Calculated properties

According to r2SCAN, SrZn2P2 in P-3m1 has an electronic permittivity of 9.52, a lowest optical vibration at Γ of 86 cm⁻¹ and a highest vibration at Γ, with the longitudinal shift of 321 cm⁻¹.
According to r2SCAN, Br6 Hg2 Ta1 in P-1 has an electronic permittivity of 6.31.
At the r2SCAN level, TlSe-type thallium indium selenide shows an electronic permittivity of 8.44.
At the r2SCAN level, K4SeS2 in R-3m shows an electronic permittivity of 3.65.
According to r2SCAN, Be2C in Fm-3m has an electronic permittivity of 6.57.
According to r2SCAN, sodium cyanate in R3m has an electronic permittivity of 2.14, a lowest optical vibration at Γ of 123 cm⁻¹ and a highest vibration at Γ, with the longitudinal shift of 2342 cm⁻¹.
At the PBEsol+U level, lithium nickel dioxide in P2<sub>1</sub>/c shows an electronic permittivity of 9.03, a lowest optical vibration at Γ of 167 cm⁻¹ and a highest vibration at Γ, with the longitudinal shift of 635 cm⁻¹.
At the r2SCAN level, Cu1 Te2 Y1 in P3m1 shows an electronic permittivity of 10.59, a lowest optical vibration at Γ of 69 cm⁻¹ and a highest vibration at Γ, with the longitudinal shift of 201 cm⁻¹.
According to r2SCAN, Cl2 H1 Lu1 O1 in P2<sub>1</sub>/m has an electronic permittivity of 3.26.
At the r2SCAN level, hafnon (hafnium(IV) silicate) shows an electronic permittivity of 3.70, a lowest optical vibration at Γ of 144 cm⁻¹ and a highest vibration at Γ, with the longitudinal shift of 1110 cm⁻¹. When HfSiO4 (phase not stated) is measured, the electronic permittivity is 3.8.
According to r2SCAN, P1 Rh1 Se1 in P2<sub>1</sub>3 has an electronic permittivity of 17.46, a lowest optical vibration at Γ of 146 cm⁻¹ and a highest vibration at Γ, with the longitudinal shift of 408 cm⁻¹.
At the r2SCAN level, KN3 in R-3m shows an electronic permittivity of 2.14, a lowest optical vibration at Γ of 123 cm⁻¹ and a highest vibration at Γ, with the longitudinal shift of 2228 cm⁻¹. As measured, KN3 (I4/mcm) has an electronic permittivity of 2.3.
At the r2SCAN level, lithium indium disulfide in Pm shows an electronic permittivity of 4.69, a lowest optical vibration at Γ of 27 cm⁻¹ and a highest vibration at Γ, with the longitudinal shift of 446 cm⁻¹.
At the r2SCAN level, Ag1 Au1 K2 O4 in Immm shows an electronic permittivity of 3.69, a lowest optical vibration at Γ of 77 cm⁻¹ and a highest vibration at Γ, with the longitudinal shift of 676 cm⁻¹.
At the r2SCAN level, As1 Ba1 Na1 in Pnma shows an electronic permittivity of 7.84.
According to PBE+U, Ba2TaMoO6 in Fm-3m has an electronic permittivity of 5.42, a lowest optical vibration at Γ of 88 cm⁻¹ and a highest vibration at Γ, with the longitudinal shift of 782 cm⁻¹.
At the r2SCAN level, strontium hafnium oxide in Pnma shows an electronic permittivity of 4.08, a lowest optical vibration at Γ of 88 cm⁻¹ and a highest vibration at Γ, with the longitudinal shift of 813 cm⁻¹.
At the PBEsol+U level, Cl6 Li1 Mn1 V1 in P312 (remark: relaxed again to a c axis 8% longer than its try's) shows an electronic permittivity of 3.34 and a lowest optical vibration at Γ of 76 cm⁻¹.
According to r2SCAN, Ca1 Cd1 F4 in P4/mmm has an electronic permittivity of 2.40, a lowest optical vibration at Γ of 122 cm⁻¹ and a highest vibration at Γ, with the longitudinal shift of 445 cm⁻¹.
At the r2SCAN level, mercury(II) sulfide in Pnma shows an electronic permittivity of 7.05. In the lab, HgS (β, cubic, F-43m) shows an electronic permittivity of 11.3.
According to r2SCAN, BaAc2Si2O8 in R-3m has an electronic permittivity of 3.65, a lowest optical vibration at Γ of -45 cm⁻¹ and a highest vibration at Γ, with the longitudinal shift of 1005 cm⁻¹.
According to r2SCAN, CsCl-type thallium monoiodide in Pm-3m has an electronic permittivity of 6.46. Measurements on TlI (Cmcm) find an electronic permittivity of 7.7 (square of refractive index, labelled sodium D line).
At the r2SCAN level, Li3BN2 in C2/m shows an electronic permittivity of 3.62, a lowest optical vibration at Γ of 81 cm⁻¹ and a highest vibration at Γ, with the longitudinal shift of 1836 cm⁻¹.
At the r2SCAN level, scandium oxide bromide in Pmmn shows an electronic permittivity of 3.82.